Computed values

With r2SCAN+D3(BJ)-ATM, we obtain for Ta2NbMo13 in P4/mmm a formation energy referenced to the Pm$\bar{3}$m phases of Nb$_{3}$Mo$_{13}$ and Ta$_{3}$Mo$_{13}$ of -0.069 meV atom⁻¹.